Calculated properties

Compound	Space group	System	Theory	Calculated max. energy gap near E_F [eV]	Calculated HOMO-LUMO gap [eV]
AlN2Sc	No. 166	Hf_Sc defect, biaxially strained by +2% in the (0001) plane ({111} in cubic notation), substituted fraction 1/8	PBE	0.379	0.000
CdMgTe2	No. 156	-	HSEsol	2.137	2.137